First-principles data

Calculations on gaseous Mo(CO)5(PF3) (name: pentacarbonyl(trifluorophosphine)molybdenum) with r2SCAN-D4//ωB97X-D3(BJ) (remark: not checked against measurements) yield an IP_vert of 8.88 eV, an ionization energy (adiabatic) of 8.58 eV, an E(neutral) − E(anion) with both at the neutral equilibrium geometry of 0.52 eV, an EA_ad of 1.01 eV and a vertical detachment energy of the anion of 2.02 eV.
Calculations on the reaction O-H* + Ru(EtCp)2 → O-Ru(EtCp)* + EtCpH (Ru(EtCp)2 = bis(ethylcyclopentadienyl)ruthenium) at a full inhibitor layer of trimethoxy(propyl)silane (bound by Si(nPr)(OMe)3 + H* → SiC5H13O2* + CH4O; 2.0 per nm²), less one molecule per cell, on amorphous TiO2 film surface with an areal OH density of 4.1/nm² (1.46 nm² cell) with rev-vdW-DF2//r2SCAN+rVV10 (remark: not checked against measurements; one patch of a glass that a learned potential made) yield a transition-state level, with the zero of energy at the separated reactants of 0.87 eV, an activation barrier relative to the adsorbed state of 1.71 eV, an increase in TS energy caused by the inhibitor, relative to the uninhibited surface, each at its best site of 0.42 eV, a final-state energy with products adsorbed, relative to reactants at infinite separation of -0.13 eV and a reaction energy to the fully separated products, referenced to the separated reactants of 1.66 eV.
With PBEsol ΔSCF on r2SCAN+rVV10 geometries, we obtain for a surface O atom (bonded to H and 2 Zn, and to Mg of the adsorbate; 0.3 Å below the adsorbate-free surface's top heavy atom; one of 2 alike) beside intact adsorbed MgCp2 on am-InGaZnO4 with a surface OH concentration of 6.9 per nm² (coverage 0.86 per nm²) (remark: its lab check passed, but had no case like this; one small patch, and a learned potential made the glass; the surface is metastable, as it has a lower form; partly dissociated, with a bond stretched by over 18%; a bond of the surface opens) an O 1s binding energy (referenced to the vacuum level of the adsorbate-free surface, calibrated to one measured line) of 536.41 eV and an EB(O 1s) − EB(substrate O 1s) of 1.76 eV.
Calculations on the point defect F_i in B-ditantalum pentoxide with r2SCAN with HSE06 band edges (remark: a lower state may be missing; the guest may have taken a host atom's site) yield a most positive stable charge state of 3 e.
With RPBE//r2SCAN+rVV10, we obtain for the etch step *AlF + HF(g) → *AlF-F + H (on 1 O) (HF splitting its H-F bond; once the site has reacted with 1 HF) on α-Al2O3 (0001), clean surface (1.37 nm² cell) (remark: not checked against measurements; a barrierless path may exist) an Ea from the adsorbed state of 0.68 eV, a relative energy of the transition state, with the separated reactants as zero of 0.30 eV and an activation barrier in the reverse direction of 0.25 eV.
With DFT-PBEsol, we obtain for damiaoite (In2Pt) (remark: not checked against measurements) an areal ballistic conductance for transport normal to the (001) plane of 0.807 ×10¹⁵ S/m², an areal ballistic conductance for transport normal to the (110) plane of 0.772 ×10¹⁵ S/m², an areal ballistic conductance for transport normal to the (111) plane of 0.812 ×10¹⁵ S/m² and an orientation-averaged ballistic conductance per unit area of 0.797 ×10¹⁵ S/m².
Calculations on gallium sesquioxide [C2/m] (β-gallia-type structure, axes b < c < a, β = 104°, in shear on (100) along [001], other stresses relaxed) with DFT-r2SCAN (remark: this method missed its lab check) yield a theoretical shear strength at the first true-stress peak of 16.4 GPa and a normalized ideal shear strength τ_max/G of 0.193.
With transition-state theory on rev-vdW-DF2//r2SCAN+rVV10, we obtain for the etch step (*Ge)2(*GeCl)SiCl → the surface without it + SiCl2(g) (SiCl2 leaving, with its neighbour's Cl; Ge in place of three of the site's Si neighbours) on Si(100)-(2×1):Cl with one Cl on each dimer atom (1.18 nm² cell) (remark: r2SCAN+rVV10 missed its lab check on barriers; for the first to leave a perfect terrace; the products lie above the transition state) a log10 of the rate constant for crossing the barrier (in s⁻¹) at 25 °C of -37.2, a log10 of the rate constant for crossing the barrier (in s⁻¹) at 250 °C of -14.9 and a log10 of the rate constant for crossing the barrier (in s⁻¹) at 600 °C of -3.0.
Calculations on the reaction SiH4(g) → SiH3* + H* (dissociative adsorption) at the two atoms of one dimer (bare Ge and bare Ge) on clean Ge(001) 2×1 (2.56 nm² cell) with r2SCAN+rVV10 yield a transition-state interatomic distance of the Si–Ge bond made in the reaction of 2.72 Å, a transition-state interatomic distance of the H–Ge bond made in the reaction of 1.69 Å, a d(Si–H) at the TS (bond cleaved) of 1.76 Å and a νi(TS), lower bound of 267 cm^-1.
With DFT-HSE06, we obtain for the point defect B_i in zincblende GeSi (an ordered alloy, net spin 1 μB at charge 0 and 0 μB at charge -1, in a metastable form at charge 0) (remark: one charge is never the lowest (negative U)) a ΔQ in the one-dimensional configuration coordinate diagram (0/-1) of 4.32 amu^½ Å and a largest atom displacement on changing charge state, 0/-1 of 0.45 Å.
Calculations on the reaction O-H* + MoOF4 → O-MoF4(OH)* on methylated amorphous SiO2 with 2.8 × 10¹⁴ Si-CH3/cm² and 1.4 × 10¹⁴ OH/cm² (SiOCH model) (1.45 nm² cell) with HSE06-D3(BJ)//r2SCAN+rVV10 (remark: r2SCAN+rVV10 missed its lab check on barriers; a higher saddle may lie on the way; an unconfirmed saddle; one patch of a glass that a learned potential made; the slab may have a lower form) yield an activation barrier relative to the adsorbed state of 1.62 eV and a transition-state level, with the zero of energy at the separated reactants of 0.75 eV.
Calculations on the gas-phase reaction Sn(EtCp)2 → Sn(EtCp) + EtCp with a collision-limit estimate on ωB97M(2)//PBE0-D3(BJ) (remark: not checked against measurements) yield a log10 of the upper limit to the high-pressure-limit rate constant (s⁻¹) at 200 °C of -10.1, a log10 of the upper limit to the high-pressure-limit rate constant (s⁻¹) at 300 °C of -4.7 and a log10 of the upper limit to the high-pressure-limit rate constant (s⁻¹) at 400 °C of -0.9.